{"formula": "sodium barium strontium nitride (Na3BaSrN)", "sg": "#156", "xc": "DFT (PBEsol)", "room-temperature resistivity [micro-ohm cm]": 15}
{"formula": "sodium gold bromide (NaAuBr2)", "sg": "#59", "xc": "HSE06 hybrid DFT", "atomic volume [A^3/atom]": 32}